DFT results

the dipolar dissociation (DD) channel e⁻ + CF$_3$OCF=CF$_2$ → F⁻ + [CF$_3$OCFCF]⁺ + e⁻ (gas phase) (parent molecule: perfluoro(methyl vinyl ether)) was studied in B2GP-PLYP-D3(BJ)//ωB97X-D3(BJ) (remark: not checked against measurements; a ground state's spin is unsure), where its thermochemical threshold energy at 0 K equals 11.51 eV.
the ionizing electron–Ni(OH)$_2$ collision in the gas phase that yields the Ni(OH) cation, a neutral OH fragment and 2 free electrons was studied in CCSD(T)//ωB97X-D3(BJ) (remark: not checked against measurements), where its thermochemical threshold energy at 0 K equals 12.57 eV.
the gas-phase dissociative ionization e⁻ + InH3(OMe2) → InH2(OMe2) + H⁺ + 2 e⁻ was studied in PBE0-D3(BJ)//ωB97X-D3(BJ) (remark: not checked against measurements), where its thermochemical threshold energy at 0 K equals 16.64 eV.
Within CCSD(T)//ωB97X-D3(BJ), the gas-phase dissociative ionization e⁻ + NbCl3 → NbCl2⁺ + Cl + 2 e⁻ (remark: not checked against measurements) is found to have a thermochemical threshold energy at 0 K of 12.38 eV.
the gas-phase electron-impact dissociative ionization Ir(CO)$_2$(NO) + e⁻ → CO⁺ + Ir(CO)(NO) + 2e⁻ was studied in ωB97M-V//ωB97X-D3(BJ) (remark: not checked against measurements; unsure, as CCSD(T) disagrees), where its thermochemical threshold energy at 0 K equals 15.84 eV.
electron-impact dissociative attachment of HfF$_4$ gas forming HfF$_3$ and F⁻ was studied in PBE0-D3(BJ)//ωB97X-D3(BJ) (remark: not checked against measurements), where its thermochemical threshold energy at 0 K equals 3.54 eV.
the electron-induced loss of a singly charged bromine cation from gas-phase InClBr$_2$ leaving neutral InClBr and 2 free electrons was studied in ωB97M-V//ωB97X-D3(BJ) (remark: not checked against measurements), where its thermochemical threshold energy at 0 K equals 14.82 eV.
the reaction GaCl(OH$_2$)(g) + e⁻ → GaCl⁻(g) + H$_2$O(g) was studied in B2GP-PLYP-D3(BJ)//ωB97X-D3(BJ) (remark: not checked against measurements), where its thermochemical threshold energy at 0 K equals 0.12 eV.
the gas-phase dissociative electron attachment e⁻ + InMe3(thf) → InMe3⁻ + THF (thf: tetrahydrofuran) was studied in B2GP-PLYP-D3(BJ)//ωB97X-D3(BJ) (remark: not checked against measurements), where its thermochemical threshold energy at 0 K equals 0.43 eV.
Within B2GP-PLYP-D3(BJ)//ωB97X-D3(BJ), the gas-phase dissociative electron attachment e⁻ + Zn(OEt)2 → Zn(OEt)⁻ + OEt (remark: not checked against measurements; a structure keeps a stray imaginary mode) is found to have a thermochemical threshold energy at 0 K of 1.92 eV.
the gas-phase dissociative ionization e⁻ + Hf(OMe)3(SMe) → Hf(OMe)3⁺ + SMe + 2 e⁻ was studied in PBE0-D3(BJ)//ωB97X-D3(BJ) (remark: not checked against measurements), where its thermochemical threshold energy at 0 K equals 9.75 eV.
the gas-phase ion-pair formation e⁻ + SnEt3Cl → SnEt3⁺ + Cl⁻ + e⁻ was studied in PBE0-D3(BJ)//ωB97X-D3(BJ) (remark: not checked against measurements), where its thermochemical threshold energy at 0 K equals 6.81 eV.